DFT results

[HSE] SrZnO2 in R-3m, +1.2% biaxial strain in the (0001) plane: strain normal to the (0001) plane = -0.571 %
[GGA-PBEsol] K3GeSe3 in C2/m, -3.6% biaxial strain in the (010) plane: lowest optical phonon at the zone centre (negative if imaginary) = 48.44 cm⁻¹, mean electronic relative permittivity = 4.690, long-wavelength refractive index (mean over directions) = 2.166
[optB86b-vdW] MoVS2Se2 in P3m1: magnetic moment = 0.13 μB per atom
[PET-OMAD-S (machine-learned potential)] TaPt in Pmma: bulk modulus = 253 GPa
[GGA-PBEsol] CaNb₂O₆ (calcium metaniobate) in C2/m (remark: doubtful): hole mass (harmonic mean over directions) = 1.392 m_e
[MACE-MPA-0 (machine-learned potential)] CsInO₂ in R3̄m: bulk modulus = 79 GPa
[r2SCAN+D3(BJ)] Ti₃SeO₅ in P31m: formation energy = -2.83 eV per atom
[r²SCAN] In₃NPAs in P3m1, under an applied pressure of 2 GPa: volume = 22.4 Å³ per atom